First-principles data

Compound, Space group, System, Functional, Remark, Result
diamond cubic Si, -, "tin-vacancy complex (Sn_Si–V_Si), in the lowest-energy configuration along its migration path", PBEsol, the same calculation in r2SCAN missed its lab check, "relaxation volume (charge -1, Fermi level at the valence band top) -12.9 Å³; relaxation volume (charge -1, Fermi level at the conduction band bottom) -9.9 Å³"
SiC, P63mc, "Pb on Si's site at the triple Shockley stacking fault (5,3) on (0001), 4H polytype, Zhdanov numbers counted towards the Si face, charge 0", r²SCAN (VASP), -, relaxation volume (far from the fault) 12.4 Å³
monoclinic HfO2, -, "carbon–lithium defect pair (C_O–Li_i), lowest formation energy configuration for each q", HSE06, not checked against measurements, "relaxation volume (charge +1, Fermi level at the valence band top) 9.8 Å³; relaxation volume (charge +1, Fermi level at the conduction band bottom) 9.8 Å³; slope of the formation energy with tensile biaxial strain in the (001) plane (charge +1, Fermi level at the valence band top) -32 meV/%; slope of the formation energy with tensile strain under uniaxial stress along [100] (charge +1, Fermi level at the valence band top) 28 meV/%"
w-AlN, -, "iridium substituting for aluminum (Ir_Al), lowest formation energy configuration for each q", r²SCAN, not checked against measurements, "relaxation volume (charge +1, Fermi level at the valence band top) 4.7 Å³; relaxation volume (charge +1, Fermi level at the conduction band bottom) 11.4 Å³; slope of the formation energy with tensile biaxial strain in the (001) plane (charge +1, Fermi level at the valence band top) -81 meV/%; slope of the formation energy with tensile strain under uniaxial stress along [100] (charge +1, Fermi level at the valence band top, minimum over orientations) -49 meV/%; slope of the formation energy with tensile strain under uniaxial stress along [100] (charge +1, Fermi level at the valence band top, maximum over orientations) 12 meV/%"
theta-Al2O3, C2/m, "F on O's site next to interstitial H, in its lowest form at each charge", HSE06, not checked against measurements, relaxation volume (charge 0) 5.9 Å³; slope of the formation energy with tensile biaxial strain in the (001) plane (charge 0) -61 meV/%; slope of the formation energy with tensile strain under uniaxial stress along [100] (charge 0) -43 meV/%
α-GaN, -, "tantalum interstitial (Ta_i), lowest formation energy configuration for each q", HSE06, the same atoms are lower as another defect; not checked against measurements, "relaxation volume (charge +3, Fermi level at the valence band top) 22.9 Å³; relaxation volume (charge +3, Fermi level at the conduction band bottom) 41.2 Å³; slope of the formation energy with tensile biaxial strain in the (001) plane (charge +3, Fermi level at the valence band top) -535 meV/%; slope of the formation energy with tensile strain under uniaxial stress along [100] (charge +3, Fermi level at the valence band top, minimum over orientations) -188 meV/%; slope of the formation energy with tensile strain under uniaxial stress along [100] (charge +3, Fermi level at the valence band top, maximum over orientations) -179 meV/%"